Simulation summary

Calculations on the reaction Al* + 3 F* + 3 Sn(acac)2(g) → Al vacancy + Al(acac)3(g) + 3 SnF(acac)(g) at a top Al atom (originally bonded to 3 F and 3 O) on fluorinated α-Al$_2$O$_3$ (0001) surface with an F coverage of 10.2 nm⁻² (rebuilt surface geometry, in-plane cell area 1.37 nm²) with HSE06-D3(BJ)//r2SCAN+rVV10 (remark: r2SCAN+rVV10 missed its lab check on which materials etch; the starting site has a lower form; the surface has many rebuilt forms, and lower ones may exist) yield an overall reaction energy, normalised to the number of atoms removed of 2.68 eV.
Calculations on the etch reaction MgO(s) + 2 H(Me2amd)(g) → Mg(Me2amd)2(g) + H2O(g) (Me2amd = N,N'-dimethylacetamidinate) of periodic bulk crystal of MgO in Fm-3m with ωB97M-V//r2SCAN+rVV10 (remark: only r2SCAN+rVV10 has a lab check's verdict) yield an overall reaction energy, normalised to the number of atoms removed of 2.12 eV.
With RPBE//r2SCAN+rVV10, we obtain for the reaction Pb* + 2 F* + Si(CH3)3(OCH3)(g) → Pb vacancy + PbF(OCH3)(g) + SiF(CH3)3(g) at a top Pb atom (originally bonded to 7 F) on β-PbF2(111) (1.35 nm² cell) (remark: r2SCAN+rVV10 missed its lab check on which materials etch; the vacancy's form may be peculiar to r2SCAN+rVV10) an overall reaction energy, normalised to the number of atoms removed of 2.81 eV.
With RPBE//r2SCAN+rVV10, we obtain for the reaction Zn* + 2 F* + 2 Hacac(g) → Zn(acac)2(g) + 2 HF(g) at the added Zn atom (originally bonded to 5 F) on ZnF2(110) with one added ZnF2 unit (1.65 nm² cell) (remark: r2SCAN+rVV10 missed its lab check on which materials etch) an overall reaction energy, normalised to the number of atoms removed of 0.20 eV.
Calculations on the etch reaction LaF3(s) + NMe3(g) → LaF3(NMe3)(g) of periodic bulk crystal of LaF$_3$ in P-3c1 with r2SCAN+rVV10 yield an overall reaction energy, normalised to the number of atoms removed of 3.41 eV.
Calculations on the reaction Zr* + 4 F* + 2 CH4(g) → Zr vacancy + ZrF2(CH3)2(g) + 2 HF(g) at a top Zr atom (originally bonded to 6 F) on β-ZrF4(-111) (1.80 nm² cell) with ωB97M-V//r2SCAN+rVV10 (remark: r2SCAN+rVV10 missed its lab check on which materials etch) yield an overall reaction energy, normalised to the number of atoms removed of 7.51 eV.
Calculations on the reaction Cu* + HCl(g) + pyridine(g) → CuCl(py)(g) + 0.5 H2(g) (py = pyridine) at the added Cu atom (originally bonded to 3 Cu) on Cu(111) with an adatom (1.37 nm² cell) with RPBE//r2SCAN+rVV10 (remark: not checked against measurements) yield an overall reaction energy, normalised to the number of atoms removed of -0.90 eV.
Calculations on the reaction Al* + 3 F* + 2 CH3SH(g) → AlF(SCH3)2(g) + 2 HF(g) at the added Al atom (originally bonded to 5 F) on alpha-AlF$_3$ (01-12) slab with one surplus AlF$_3$ formula unit on the surface (cell area 1.92 nm²) with r2SCAN+rVV10 (remark: this method missed its lab check on which materials etch) yield an overall reaction energy, normalised to the number of atoms removed of 5.00 eV.
With HSE06-D3(BJ)//r2SCAN+rVV10, we obtain for the reaction Zn* + 2 F* + SiH4(g) → Zn vacancy + ZnHF(g) + SiH3F(g) at a top Zn atom (originally bonded to 4 F and 1 O) on fluorinated wurtzite ZnO(10-10), with 11.9 F per nm² (1.34 nm² cell) (remark: r2SCAN+rVV10 missed its lab check on which materials etch; the surface is metastable, as it has a lower form) an overall reaction energy, normalised to the number of atoms removed of 1.74 eV.
Calculations on the etch reaction InF3(s) + HCOOH(g) → InF2(HCOO)(g) + HF(g) of periodic bulk crystal of InF$_3$ in R-3c with ωB97M-V//r2SCAN+rVV10 (remark: only r2SCAN+rVV10 has a lab check's verdict) yield an overall reaction energy, normalised to the number of atoms removed of 2.89 eV.
With ωB97M-V//r2SCAN+rVV10, we obtain for the etch reaction ZnCl2(s) + 2 Hacac(g) → Zn(acac)2(g) + 2 HCl(g) of bulk ZnCl2 in Pna21 (remark: only r2SCAN+rVV10 has a lab check's verdict) an overall reaction energy, normalised to the number of atoms removed of 1.76 eV.
With rev-vdW-DF2//r2SCAN+rVV10, we obtain for the etch reaction MnCl2(s) + CH4(g) → MnCl(CH3)(g) + HCl(g) of periodic bulk crystal of MnCl$_2$ in R-3m (remark: only r2SCAN+rVV10 has a lab check's verdict) an overall reaction energy, normalised to the number of atoms removed of 3.92 eV.
Calculations on the reaction Ga* + 3 F* + 2 PMe3(g) → Ga vacancy + GaF3(PMe3)2(g) at a top Ga atom (originally bonded to 3 F and 2 O) on β-Ga$_2$O$_3$(010) slab with a fluorinated surface holding 11.6 F per nm² (cell area 1.37 nm²) with ωB97M-V//r2SCAN+rVV10 (remark: not checked against measurements; the surface is metastable, as it has a lower form) yield an overall reaction energy, normalised to the number of atoms removed of 2.52 eV.
Calculations on the etch reaction 1/2 Y2O3(s) + 3 HCl(g) + NH3(g) → YCl3(NH3)(g) + 1.5 H2O(g) of periodic bulk crystal of Y$_2$O$_3$ in Ia-3 with r2SCAN+rVV10 yield an overall reaction energy, normalised to the number of atoms removed of -0.32 eV.
With RPBE//r2SCAN+rVV10, we obtain for the reaction Sn* + 4 F* + 4 Hacac(g) → Sn vacancy + Sn(acac)4(g) + 4 HF(g) at a top Sn atom (originally bonded to 5 O and 1 F) on fluorinated rutile SnO$_2$(110) slab with 9.3 surface F per nm² (cell area 1.29 nm²) (remark: r2SCAN+rVV10 missed its lab check on which materials etch; sensitive to the slab's thickness) an overall reaction energy, normalised to the number of atoms removed of 4.82 eV.
With HSE06-D3(BJ)//r2SCAN+rVV10, we obtain for the reaction Hf* + 4 F* + pyridine(g) → Hf vacancy + HfF4(py)(g) (py = pyridine) at a top Hf atom (originally bonded to already come out onto the surface, 6.3 Å from its site, and has 6 F) on fluorinated m-HfO$_2$(-111), F areal density 18.3 × 10¹⁴ cm⁻² (rebuilt surface geometry, in-plane cell area 1.31 nm²) (remark: not checked against measurements; the surface has many rebuilt forms, and lower ones may exist; the surface is metastable, as it has a lower form) an overall reaction energy, normalised to the number of atoms removed of 1.52 eV.
Calculations on the reaction Ga* + 3 F* + 2 HCl(g) → Ga vacancy + GaFCl2(g) + 2 HF(g) at a top Ga atom (originally bonded to 5 F) on amorphous GaF$_3$ (cell area 1.39 nm²) with RPBE//r2SCAN+rVV10 (remark: r2SCAN+rVV10 missed its lab check on which materials etch; one site of one small amorphous model) yield an overall reaction energy, normalised to the number of atoms removed of 0.93 eV.
With rev-vdW-DF2//r2SCAN+rVV10, we obtain for the etch reaction HfF4(s) + H(Me2amd)(g) → HfF3(Me2amd)(g) + HF(g) (Me2amd = N,N'-dimethylacetamidinate) of periodic bulk crystal of HfF$_4$ in C2/c (remark: only r2SCAN+rVV10 has a lab check's verdict) an overall reaction energy, normalised to the number of atoms removed of 2.22 eV.
Calculations on the etch reaction MgCl2(s) + NMe3(g) → MgCl2(NMe3)(g) of periodic bulk crystal of MgCl$_2$ in R-3m with rev-vdW-DF2//r2SCAN+rVV10 (remark: only r2SCAN+rVV10 has a lab check's verdict) yield an overall reaction energy, normalised to the number of atoms removed of 1.14 eV.
Calculations on the reaction Hf* + 4 F* + 4 Hhfac(g) → Hf vacancy + Hf(hfac)4(g) + 4 HF(g) at a top Hf atom (originally bonded to 6 F) on HfF$_4$ surface with (100) orientation (cell area 1.52 nm²) with ωB97M-V//r2SCAN+rVV10 (remark: r2SCAN+rVV10 missed its lab check on which materials etch) yield an overall reaction energy, normalised to the number of atoms removed of 2.71 eV.
Calculations on the etch reaction ScF3(s) + 2 pyridine(g) → ScF3(py)2(g) (py = pyridine) of periodic bulk crystal of ScF$_3$ in Pm-3m with RPBE//r2SCAN+rVV10 (remark: only r2SCAN+rVV10 has a lab check's verdict) yield an overall reaction energy, normalised to the number of atoms removed of 0.61 eV.
Calculations on the reaction In* + 3 Hdmae(g) → In vacancy holding 3 H + In(dmae)3(g) (dmae = 2-dimethylaminoethoxide) at a top In atom (originally bonded to 5 O) on bare bixbyite-type In$_2$O$_3$(111) (cell area 1.78 nm²) with RPBE//r2SCAN+rVV10 (remark: r2SCAN+rVV10 missed its lab check on which materials etch; the last uptake includes an O atom's return to its site) yield an overall reaction energy, normalised to the number of atoms removed of 0.75 eV.
Calculations on the reaction Al* + 3 F* + 2 SiBr4(g) → Al vacancy + AlFBr2(g) + 2 SiFBr3(g) at a top Al atom (originally bonded to 4 F and 2 O) on amorphous AlOF (rebuilt surface geometry, in-plane cell area 1.39 nm²) with HSE06-D3(BJ)//r2SCAN+rVV10 (remark: r2SCAN+rVV10 missed its lab check on which materials etch; one site of one small amorphous model) yield an overall reaction energy, normalised to the number of atoms removed of 4.74 eV.
With r2SCAN+rVV10, we obtain for the reaction Ni* + 2 Cl* + 2 CH4(g) → Ni vacancy + Ni(CH3)2(g) + 2 HCl(g) at a top Ni atom (originally bonded to 5 Cl) on NiCl$_2$ surface with (10-14) orientation (cell area 1.44 nm²) (remark: this method missed its lab check on which materials etch; another spin state is close in energy) an overall reaction energy, normalised to the number of atoms removed of 7.07 eV.
With ωB97M-V//r2SCAN+rVV10, we obtain for the reaction Zr* + 4 F* + SiH4(g) → Zr vacancy + ZrHF3(g) + SiH3F(g) at a top Zr atom (originally bonded to already come out onto the surface, 6.4 Å from its site, and has 6 F) on fluorinated m-ZrO$_2$(-111), F areal density 18.0 × 10¹⁴ cm⁻² (rebuilt surface geometry, in-plane cell area 1.33 nm²) (remark: r2SCAN+rVV10 missed its lab check on which materials etch; the surface has many rebuilt forms, and lower ones may exist; the surface is metastable, as it has a lower form) an overall reaction energy, normalised to the number of atoms removed of 3.54 eV.
Calculations on the etch reaction CoCl2(s) + HNMe2(g) → CoCl(NMe2)(g) + HCl(g) of periodic bulk crystal of CoCl$_2$ in R-3m with rev-vdW-DF2//r2SCAN+rVV10 (remark: only r2SCAN+rVV10 has a lab check's verdict) yield an overall reaction energy, normalised to the number of atoms removed of 2.60 eV.
Calculations on the reaction Mg* + 2 F* + NH3(g) → Mg vacancy + MgF2(NH3)(g) at a top Mg atom (originally bonded to 5 F) on MgF$_2$ surface with (110) orientation (cell area 1.58 nm²) with rev-vdW-DF2//r2SCAN+rVV10 (remark: not checked against measurements) yield an overall reaction energy, normalised to the number of atoms removed of 4.25 eV.